First-principles data

Formula  Space group  System  Functional  Remark  Result  experimental value
AuAlSe2  P42/m  (101) surface, ending in Se over AlSe, from the bulk band edges  r2SCAN+rVV10  -  ionization potential 6.37 eV  -
Y2Pt6Al  C2/m  (110) surface, ending in Pt over Y  DFT-r2SCAN  -  work function 3.73 eV  -
Sr5CaAl2O8F2  Fmm2  Ca vacancy  r2SCAN with HSE06 band edges  -  unpaired electrons (charge -1) 1; unpaired electrons (charge -2) 0.00  -
anatase TiO2(101) surface  I4_1/amd  terminated by O over Ti, from the bulk band edges  DFT-r2SCAN  -  electron affinity 5.06 eV  TiO2 (anatase, I41/amd): electron affinity = 3.9 eV
Hg2CdZnS4  I-42m  neutral Hg vacancy, Hg-rich  DFT-r2SCAN  -  change of net moment 0.0 μB  -
Ba1 O6 Ta2  P-31m  C_O  r2SCAN with HSE06 band edges  further charges may be stable  zero phonon line (hole capture at charge -1) 3.05 eV; relaxation energy (hole capture at charge -1) 1.95 eV; mean phonon energy (hole capture at charge -1) 33 meV; classical barrier to nonradiative capture (hole capture at charge -1) 0.16 eV; emission peak if radiative (hole capture at charge -1) 1.10 eV; emission width at 300 K (hole capture at charge -1) 0.80 eV  -
Sb1 Sc1 Te3  Pnma  N_Te, Wyck. 4c, x/a = 0.49, y/b = 0.25, z/c = 0.62  DFT-HSE06  -  transition level above valence band (0/-1) 0.01 eV; transition level below conduction band (0/-1) 1.14 eV  -
Cu1 F6 Sr2  Cmce  -  DFT-r2SCAN  -  nearest neighbours (Cu–F) 1.89 Å; nearest neighbours (Sr–F) 2.47 Å  -
Pt3 Se8 Ta2  Pbam  W_Ta  r2SCAN with HSE06 band edges  further charges may be stable  unpaired electrons (charge +1) 0.00; unpaired electrons (charge 0) 1  -
La2ZnSnO6  R-3  (0001) surface, ending in half a plane of Zn over LaO3, from the bulk band edges  DFT-HSE06  -  ionization potential 5.82 eV  -
In5 Ir1 Sr1(100) surface  P4/mmm  terminated by a half-occupied layer of In over SrIrIn2  DFT-r2SCAN  -  outer atoms move out from slab middle (In) -0.04 Å  -
rutile SnO2  P42/mnm  S on O's site  r2SCAN with HSE06 band edges  further charges may be stable  unpaired electrons (charge +4) 0.00; unpaired electrons (charge +3) 1; unpaired electrons (charge +1) 1; unpaired electrons (charge 0) 0.00  -
O4 Si1 Zr1  I4_1/amd  La_Zr-Va_O associate  PBE0  -  binding energy (positive if they attract) (La_Zr(0) + v_O(+2) → La_Zr–v_O(+2)) 0.84 eV; binding energy (positive if they attract) (La_Zr(-1) + v_O(+2) → La_Zr–v_O(+1)) 1.19 eV; binding energy (positive if they attract) (La_Zr(-1) + v_O(0) → La_Zr–v_O(-1)) 0.55 eV; binding energy (positive if they attract) (La_Zr(-1) + v_O(-1) → La_Zr–v_O(-2)) 0.19 eV  -
F4 Fe1 Sn1(101) surface  P-1  terminated by a half-occupied layer of Fe over F  r2SCAN+U  -  outer atoms move out from slab middle (Fe) -1.05 Å  -
Ga1 H2 N1  P3m1  -  r2SCAN+rVV10  -  exfoliation energy 36.2 meV/Å²; exfoliation energy 79 meV/atom; layer step in vacuum level 3.51 eV; layer thickness between outermost nuclei 3.27 Å; layer strain when freed -0.3 %  -
ordered In0.125Al0.875N  Cm  Va_N, Wyckoff position 4b at (0.03, 0.27, 0.19)  DFT-HSE06  further charges may be stable  transition level above valence band (0/-1) 4.33 eV; transition level below conduction band (0/-1) 0.22 eV  -
CaBi2PdO6  R3  (01-12) surface, ending in O over O and 2 Bi, from the bulk band edges  DFT-r2SCAN  -  electron affinity 3.49 eV  -
α-quartz SiO2  P3221  C on O's site  PBE0  -  transition level above valence band (+2/0) 2.35 eV; transition level above valence band (0/-1) 5.51 eV; transition level above valence band (-1/-2) 6.07 eV  -
Ir1 P1 Sb1  P2_1/c  self-trapped hole polaron  DFT-r2SCAN  no self-trapped carrier was found  trapping energy 0.00 eV  -
Hf2AlSi2  Immm  (011) surface, ending in half a plane of Al over HfSi  DFT-r2SCAN  -  surface energy 1.52 J/m²  -
MgZnO2  Pmc21  Mg vacancy  r2SCAN with HSE06 band edges  -  emission width at 300 K (electron capture at charge -1) 0.54 eV  -
Ga1 N1  -  C_N-C_N associate  DFT-r2SCAN  -  transition level above valence band (+2/-1) 0.41 eV; transition level above valence band (-1/-2) 1.28 eV  -
sapphire (Al2O3)  -  N_O-H_i associate  PBE0  -  metastable transition level above valence band (+3/+2) 1.01 eV  -
O6 Rh1 Sb1 Sr2  P2_1/c  Va_Rh  DFT-HSE06  -  transition level above valence band (-2/-3) 0.73 eV; transition level below conduction band (-2/-3) 1.30 eV  -
Ga2 La1 Rh2(001) surface  P4/nmm  terminated by Ga over 2 Rh  DFT-r2SCAN  -  work function 4.47 eV  -
Sc2TeS2  Immm  (001) surface, ending in half a plane of Te over Sc  r2SCAN+rVV10  -  filled surface states above valence top 0.11 eV; tensile surface stress averaged over directions -0.4 N/m  -
MnSO3·3H2O(10-1) surface  P2_1/c  terminated by H (out of OH) over OH, OH, S, O (out of OH), H, O, Mn, OH2, O, O, OH2, Mn, O, H, OH, S, OH, OH, OH, OH, S, OH and H  r2SCAN+U+rVV10  -  empty surface states below conduction bottom 0.72 eV; tensile surface stress averaged over directions 0.2 N/m  -
Zr8C5N3  R-3m  (10-11) surface, ending in half a plane of Zr over C3N and, on the other side, ending in half a plane of Zr over C2N2  DFT-r2SCAN  -  mean surface energy 3.39 J/m²; mean tensile surface stress averaged over directions 0.0 N/m  -
CdTlSb  Pnma  (100) surface, ending in Tl over Cd  r2SCAN+rVV10  -  outer atoms move out from slab middle (Tl) -0.08 Å  -
Ni2 Sn2 Sr1(101) surface  P4/nmm  terminated by a half-occupied layer of Sr over NiSn  DFT-r2SCAN  -  work function 2.76 eV  -
Al1 Ca3 P3  Pnma  Si_Al  DD-RSH-CAM  further charges may be stable  transition level above valence band (+1/0) 1.59 eV; transition level below conduction band (+1/0) 0.15 eV  -
Cd1 Cl8 La2  C2/m  -  r2SCAN+rVV10  -  formation energy -2.42 eV per atom  -